Simulation summary

AgSb2O6 in C2/m by r2SCAN -> calculated density 6.43 g/cm3, energy relative to the most stable decomposition products 27 meV atom⁻¹, crystal binding energy relative to isolated atoms 3.96 eV per atom
WMoO$_{6}$ in P2$_{1}$ by r2SCAN+rVV10 -> calculated density 6.15 g/cm3, energy relative to the most stable decomposition products 0 meV atom⁻¹, crystal binding energy relative to isolated atoms 6.15 eV per atom